At the PBEsol level, Fe4IrMnSi2 (P-4m2) shows a formation energy per atom of -0.36 eV/atom.
According to PBEsol, Sr2UCu2S5 (C2/m) (+3% shear, axes [001] and [010]) has a largest atomic spin magnetic moment of 1.948 Bohr magnetons, an E(ε) − E(0) of 1.816 meV atom⁻¹ and a shearing stress of 0.927 GPa.
At the PBEsol level, CrPt3 (P6_3/mmc) (lattice parameters set to CrCo3 values) shows a density of states within about 0.2 eV of the Fermi energy of 1.128 states/eV per atom.
According to LDA, GeBi4Se7 (P-3m1) has a m_e* of 0.13 m0.
At the TM level, PbV2O6 (P-31m) shows a volume of 12.7 A^3/atom.
At the PBEsol level, Ta4V3W (P4/mmm) shows a volume of 15.7 A^3/atom.
Experiment gives unstrained Ti4AlN3 (P63/mmc) a band gap of 0 eV (a metal, no gap). According to LDA, Ti4AlN3 MAX phase (+3% biaxial strain in (10-10), no Poisson relaxation) has a calculated bandgap energy of 0.00 eV.
At the SCAN level, Pd3Si (Pm-3m) (lattice parameters set to Ni3Si values) shows a density of states within about 0.2 eV of the Fermi energy of 0.238 states/eV per atom and a mean Fermi velocity ⟨v_F⟩ of 3.693 10⁵ m/s.
According to MACE-MPA-0+D3(BJ) (machine-learned potential), Y2S2Se (C2) has a formation energy per atom of -2.10 eV/atom.
At the BEEF-vdW level, CoFe2Si (Fm-3m) shows a volume of 11.0 A^3/atom.
According to HSEsol, Ru3CoNiAl5 (P4mm) (at 8 GPa) has a calculated bandgap energy of 0.00 eV.
At the MS2 level, Ag3Ga (Pm-3m) shows a density of states within about 0.2 eV of the Fermi energy of 0.325 states/eV per atom and a mean Fermi velocity ⟨v_F⟩ of 10.99 10⁵ m/s.
At the PBEsol level, HfZr2Mg3 (I4/mmm) (-2% biaxial strain parallel to (110)) shows a volume of 20.9 A^3/atom.
According to MACE-MPA-0 (machine-learned potential), La2Pd4P3 (I-4m2) has a shear modulus (VRH average) of 36.71 GPa, a Hill-averaged Young's modulus of 99.11 GPa, an elastic constant C11 of 164.3 GPa, an elastic constant C12 of 81.19 GPa, an elastic constant C13 of 79.76 GPa and an elastic constant C33 of 181.2 GPa.
At the HSE06 level, Hf3Zr3Ta2N2 (Fmmm) shows a calculated bandgap energy of 0.00 eV.
According to PET-MAD-S 1.6+D3(BJ) (machine-learned potential), CsNa2AsSe4 (I-42m) has a B_0 of 22 GPa.
At the vdW-DF2 level, Sr3Mg2Ag2Bi4 (P-3m1) (+1.2% biaxial strain in the (0001) plane) shows an E(ε) − E(0) of 2.403 meV atom⁻¹ and a half-trace of the in-plane stress tensor (compression negative) of 0.940 GPa.
According to r2SCAN+SOC, BaIrRh2In4 (R-3m) (+4.5% biaxial strain parallel to (11-20)) has a density of states within about 0.2 eV of the Fermi energy of 0.556 states/eV per atom.
At the Stillinger-Weber (force field) level, CdHgS2 (R3m) (-0.75% biaxial strain in the (10-10) plane) shows a volume of 24.8 A^3/atom.
According to HSE06, Sn4Hg2S3Te3 (Pm) has a calculated minimum direct band gap of 0.976 eV.
According to r²SCAN, Sr2TaZrO6 (R-3) (lattice parameters set to Ca2TaZrO6 values) has a density of states within about 0.2 eV of the Fermi energy of 0.201 states/eV per atom.
According to HSE06, Li2SiSO6 (R3) has a calculated bandgap energy of 7.19 eV.
According to PBEsol, SrCaB4C4 (P4/mcc) has a m_e* of 0.64 m0.
According to HSE06, PtI2Br (C2/c) (+2% biaxial strain parallel to (001)) has a maximum first-shell I–neighbour separation r_max of 3.532 Å.